Compound & Space group & System & Method & Electron-phonon resistivity at 300 K [μΩ-cm] \\
\hline
Ga₃CoY₂ & Cm & - & r²SCAN & 69.8 \\
GaAgSrN & P4/nmm & at the lattice parameters of SrCuGaN & PBEsol & 21.2 \\
SnInCu & R3̄m & - & PBEsol & 8.1 \\
Al₂WV₃C₂ & P3m1 & - & PBEsol & 17.2 \\
SnAu₂Y & I4/mmm & - & PBEsol & 17.9 \\
NiLaGe & I4₁md & - & r²SCAN & 106.0 \\
Nb2MoAu2 & I4/mmm & - & PBEsol & 31.6 \\
YCuP & P-6m2 & - & r²SCAN & 31.9 \\